Computed values

GGA-PBEsol predicts that monoclinic Si2CGe (C2/m) has a mean magnitude of the group velocity on the Fermi surface of 7.333 10⁵ m/s.
GGA-PBEsol predicts that orthorhombic AlPd3 (Cmmm) (remark: doubtful) has a mean magnitude of the group velocity on the Fermi surface of 3.895 10⁵ m/s.
rSCAN gives α-Ta2C (P-3m1) (remark: doubtful) a mean magnitude of the group velocity on the Fermi surface of 4.507 10⁵ m/s.
GGA-PBEsol predicts that orthorhombic ZnCa (Cmcm) (remark: doubtful) has a mean magnitude of the group velocity on the Fermi surface of 4.463 10⁵ m/s.
r²SCAN gives tetragonal LiPdV2 (P4/mmm) (remark: doubtful) a mean magnitude of the group velocity on the Fermi surface of 3.338 10⁵ m/s.
LDA predicts that tetragonal NiOsSc2 (P4/mmm) has a mean magnitude of the group velocity on the Fermi surface of 4.675 10⁵ m/s.
GGA-PBEsol gives Cu3Au-type PtNi3 (remark: doubtful) a mean magnitude of the group velocity on the Fermi surface of 2.359 10⁵ m/s.
r²SCAN predicts that In2AsP (P4/mmm) (remark: doubtful) has a mean magnitude of the group velocity on the Fermi surface of 6.347 10⁵ m/s.
vdW-DF-cx gives cubic Ag3Pt (Pm-3m) a mean magnitude of the group velocity on the Fermi surface of 8.633 10⁵ m/s, a Hill shear modulus of 39.96 GPa, an E_Hill of 109.7 GPa, an elastic constant C11 of 165.9 GPa, an elastic constant C12 of 132.2 GPa and an elastic constant C44 of 70.29 GPa.
TPSS predicts that tetragonal ZnAuNi2 (I4/mmm) (biaxially strained by -2.25% in the (001) plane, cell otherwise fixed) has a mean magnitude of the group velocity on the Fermi surface of 3.186 10⁵ m/s.
HSE predicts that tetragonal RhNiHf2 (P4/mmm) (remark: doubtful) has a mean magnitude of the group velocity on the Fermi surface of 6.844 10⁵ m/s.
r²SCAN predicts that MnPtNi2 (P4/mmm) (remark: doubtful) has a mean magnitude of the group velocity on the Fermi surface of 4.472 10⁵ m/s.